Computed values

r2SCAN+rVV10 run on wz-Al₀.₆₇Sc₀.₃₃N with Hf and compensating vacancies on 18.8% and 6.25% of the cation lattice sites, respectively, no applied stress, one SQS realization with cell contents Al₂₀Sc₁₆Hf₉N₄₈ finished: volume per cation site = 23.99 Å³, c/a ratio = 1.313, mean internal parameter u = 0.4589
r2SCAN meta-GGA run on amorphous phase of In-Ga-Zn-O with 1:1:4 cation stoichiometry, O atom (bonded to 1 Ga and 2 Zn; 2.98 Å from the defect) at an O vacancy (charge +2; the missing O was bonded to 1 Ga and 3 Zn; nearest metals Zn at 1.8 Å, Zn at 2.3 Å, Zn at 2.3 Å, Ga at 2.3 Å and Ga at 3.2 Å) (remark: not checked against measurements; a learned potential made the glass; includes a lasting rearrangement of the glass; without the cell's charged background, about 0.2 eV higher per unit of positive charge; with the core hole its sign may differ) finished: initial-state O 1s binding-energy shift (relative to its element's mean in the defect-free film) = -0.34 eV, initial-state O 1s binding-energy shift (relative to the same atom without the defect) = -0.57 eV
HSE06 on r2SCAN geometries run on low-density a-InGaZnO₄ (ρ = 4.75 g/cm³), Zn atom (bonded to 4 O; 3.42 Å from the defect) at an O vacancy (charge 0; the missing O was bonded to 2 In and 1 Ga; nearest metals In at 1.7 Å, Ga at 1.7 Å, In at 1.8 Å, Zn at 3.4 Å and In at 3.8 Å) (remark: such values missed their lab check; a learned potential made the glass) finished: quadrupole coupling C_Q of ⁶⁷Zn = -28.3 MHz
transition-state theory on r2SCAN+rVV10 run on non-crystalline HfO₂ with 6.7 surface OH groups per square nanometer, reaction O-H* + Hf(NEtMe)4 → O-Hf(NEtMe)3* + HNEtMe (Hf(NEtMe)4 = tetrakis(ethylmethylamido)hafnium) at a full inhibitor layer of acetic acid (bound by AcOH + OH* → C2H3O2* + H2O; 6.7 per nm²), less one molecule per cell,, surface cell area 1.19 nm², p = 10 Pa (remark: not checked against measurements; a surface atom is drawn up, over an unknown barrier; crowded by its periodic images; from a constrained structure, not a true saddle; one patch of a glass that a learned potential made; the separated products may be too high; the true top may be higher; with estimated vibrations) finished: log10 of the net rate per site in s⁻¹, ignoring competing reactions (150 °C) = -7.8, log10 of the net rate per site in s⁻¹, ignoring competing reactions (250 °C) = -7.7, log10 of the net rate per site in s⁻¹, ignoring competing reactions (350 °C) = -7.6